DFT results

Crystal  Space group  Method  Result
Ni$_{8}$Ru  I4/mmm  DFT-r2SCAN  local magnetic moment on Ru 1.55 μB
La2ScGa2  C2/m  DFT-r2SCAN  local magnetic moment on Sc -0.05 μB